| compound | space group | case | method | result |
|---|---|---|---|---|
| Sr2Ge3S8 | C2/m | - | HSE06 hybrid DFT | mean distance from the S site to its first shell of neighbours 2.412 Å |
| Fe8Ag | I4/mmm | ε_biax = -2.4% in the (001) plane | DFT (PBEsol) | net magnetic moment 2.2 μB per atom |